G₀W₀@r2SCAN (with r2SCAN's spin-orbit coupling added) predicts that cadmium zinc selenide (Cd2ZnSe3) [Imm2, No. 44] has a computed lowest direct G₀W₀ quasiparticle gap including SOC of 1.81 eV and a computed G₀W₀+SOC gap difference E_g(direct) − E_g(fundamental) of 0.00 eV.

r2SCAN+rVV10 gives Ba2PbUO6 [R-3] a volume of 17.4 Å3/atom.

r²SCAN predicts that the Cu-Ag compound Cu9Ag [Pmmm, No. 47] has a volume of 12.1 Å3/atom.

r2SCANh gives Ca12Bi8Ge11SiO48 [I-4] a magnetic moment per atom of 0.00 μB per atom.

r²SCAN gives the (021) facet of La-Ti-Ir-Ga compound La8TiIr24Ga15 [Cmm2, No. 35] a surface formation energy of 1.73 J/m2.

LDA gives tantalum telluride (Ta2Te) [P4/nmm, No. 129] a density of 13.15 g/cc, an energy relative to the most stable decomposition products of -8 meV atom⁻¹ and a density of states at the Fermi energy of 0.80 per eV per atom.

r²SCAN predicts that the Sc-Fe-Ir compound Sc2Fe3Ir [R-3m, No. 166] has a density of 8.15 g/cc, an energy relative to the most stable decomposition products of -20 meV atom⁻¹, a cohesive energy (E_coh) of 5.34 eV per atom and a density of states at the Fermi energy of 0.38 per eV per atom.

G₀W₀@r2SCAN predicts that sodium indium sulfide (NaInS2) [R-3m, No. 166] (start: r²SCAN) has a minimum over k of E_c(k) − E_v(k) in r2SCAN-based G0W0 of 3.65 eV and a minimum direct gap minus fundamental gap from G0W0 on top of r2SCAN of 0.26 eV.

r²SCAN predicts that scandium titanium nitride (Sc3Ti5N8) [R-3m, No. 166] has a bulk elastic modulus of 264 GPa.

r²SCAN gives the Pd-Ga-Sn compound Pd9GaSn2 [I4mm, No. 107] a shear modulus of elasticity of 49 GPa and a Young modulus of 133 GPa.

HSE06 predicts that gadolinium zirconium oxide (Gd2ZrO5) [Cmcm, No. 63] has a computed direct band gap of 5.59 eV, a density of 6.26 g/cc and an energy relative to the most stable decomposition products of 34 meV atom⁻¹.

the study of adsorption in HSE06 (starting from r2SCAN's structures) predicts that the (103) surface of LaIr5Si2 [Immm] has a HSE06 adsorption energy of H of -0.94 eV, a ΔE_ads(CO) at the HSE06 level of -2.26 eV and a HSE06 adsorption energy difference E_ads(H) − E_ads(CO) of 1.32 eV.

r²SCAN gives palladium cadmium antimonide (PdCdSb) [F-43m, No. 216] a formation enthalpy of -0.37 eV per atom.

r²SCAN predicts that iridium palladium boride (IrPdB) [Fdd2, No. 43] has a shear modulus of elasticity of 76 GPa and a Young modulus of 208 GPa.

derived from a search for surface states (r2SCAN) gives Th2AsON [P3m1, No. 156] (remark: a learned potential puts a cut that couldn't be used 0.34 J/m² lower) a surface-to-bulk band gap ratio (semilocal DFT) of 87 %.

Experimentally, TiPbO3 (P4mm) has a density of 7.9 g/cm³ (single crystal). HSE06 predicts that PX-phase TiPbO3 has a computed direct band gap of 3.61 eV, a density of 6.80 g/cc and an energy relative to the most stable decomposition products of -18 meV atom⁻¹.